Computed values

O2* → 2 O* on Ir(111) with 1.9 nm⁻² of preadsorbed hexafluoroacetylacetonate (1.61 nm² cell, hfac: hexafluoroacetylacetonate) was studied in rev-vdW-DF2 (remark: this method missed its lab check on clean surfaces' barriers), where its Ea from the adsorbed reactant equals 0.04 eV and its reverse barrier referenced to the products adsorbed separately equals 2.36 eV.
Within RPBE//rev-vdW-DF2, the reaction Rh(CH2CHCH2)(CO)2* → Rh(CO)2* + CH2CHCH2* on Rh(111) precovered with 7.9 O per nm² (1.01 nm² cell) (remark: the layer rearranges into a higher form than its reference, and a lower one may exist; the search may have missed a lower arrangement of the layer; DFT didn't follow the whole path) is found to have an Ea from the adsorbed reactant of 2.27 eV, a transition-state level on the energy profile, with the gas-phase reactant as zero of 2.21 eV and a transition-state energy relative to that on the clean surface, both referenced to the gas phase of 2.91 eV.
Within optB88-vdW//rev-vdW-DF2, *MoF6 → *MoF5 + *F on CO*-precovered Mo(321), 7.2 CO* nm⁻² (1.11 nm² cell) (remark: the same calculation in rev-vdW-DF2 missed its lab check on clean surfaces' barriers; the layer rearranges into a higher form than its reference, and a lower one may exist; an adsorbed state may be short-lived) is found to have an Ea from the adsorbed reactant of 0.15 eV.
the reaction Ru(EtCp)(dmpd)* → Ru(CH3C(CH)CHC(CH2)CH3)(EtCp)* + H* on Ru(10-15) precovered with 1.2 (EtCp) per nm² (1.69 nm² cell, dmpd: 2,4-dimethylpentadienyl) was studied in RPBE//rev-vdW-DF2, where its Ea from the adsorbed reactant equals 0.33 eV, its transition-state level on the energy profile, with the gas-phase reactant as zero equals -0.38 eV and its transition-state energy relative to that on the clean surface, both referenced to the gas phase equals 0.79 eV.
the reaction Ru(dmbd)(CO)3* → Ru(CH3C(CH2)C(CH2)CH2)(CO)3* + H* on Al-terminated RuAl(100) precovered with 4.3 C2H5 per nm² (1.61 nm² cell, dmbd: 2,3-dimethylbutadiene) was studied in optB88-vdW//rev-vdW-DF2 (remark: the same calculation in rev-vdW-DF2 missed its lab check on clean surfaces' barriers), where its Ea from the adsorbed reactant equals 1.71 eV and its transition-state level on the energy profile, with the gas-phase reactant as zero equals 0.90 eV.